Simulation summary

With r2SCAN+rVV10 shifted to the HSE06 gap, we obtain for Sn(BF4)2 [C2/m] a zero-frequency electronic refractive index of 1.56, a high-frequency dielectric constant ε_∞ of 2.43, a refractive index at 589 nm of 1.57, a birefringence in the long-wavelength limit of 0.023, a birefringence Δn at 589 nm of 0.024 and a V_d of 47.